DFT results

We ran GFN1-xTB (tight binding) on CuPt-ordered InGaP2 (R3m) (-3.6% biaxial strain in the (10-10) plane, other dimensions held) and found that its wavenumber of the lowest-lying optical phonon at the Brillouin zone centre (negative if imaginary) is 35.53 cm-1.
We ran PBEsol on rhombohedral Sn2SeO3 (R-3m, #166) and found that its wavenumber of the lowest-lying optical phonon at the Brillouin zone centre (negative if imaginary) is 65.61 cm-1.
When Pt3S2Se4 (C2/m) (-2.4% biaxial strain in the (001) plane) is calculated with PET-MAD-S 1.6+D3(BJ) (machine-learned potential), the wavenumber of the lowest-lying optical phonon at the Brillouin zone centre (negative if imaginary) is 85.31 cm-1.
When hexagonal YMn2Al3 (P6/mmm, #191) is calculated with PET-OMat-S (machine-learned potential), the wavenumber of the lowest-lying optical phonon at the Brillouin zone centre (negative if imaginary) is 84.90 cm-1.
We ran revPBE on B2 AuCd (Pm-3m, #221) ((001) in-plane biaxial strain of +2.4%, no out-of-plane cell relaxation) and found that its wavenumber of the lowest-lying optical phonon at the Brillouin zone centre (negative if imaginary) is 100.7 cm-1.
When CoZnAl (F-43m) is calculated with MACE-MPA-0 (machine-learned potential), the wavenumber of the lowest-lying optical phonon at the Brillouin zone centre (negative if imaginary) is 192.7 cm-1.
When rhombohedral NaHF2 (sodium bifluoride) (R-3m, #166) is calculated with PBE, the wavenumber of the lowest-lying optical phonon at the Brillouin zone centre (negative if imaginary) is 145.7 cm-1, the average electronic part of the relative permittivity is 1.706, the polarization-averaged long-wavelength refractive index is 1.306 and the birefringence (n_e − n_o) is 0.075. When it is measured, the refractive index is 1.331 (at 589 nm, greatest principal value).
We ran rev-vdW-DF2 on tetragonal WS3 (tungsten trisulfide) (P4/nmm, #129) and found that its wavenumber of the lowest-lying optical phonon at the Brillouin zone centre (negative if imaginary) is -144.4 cm-1.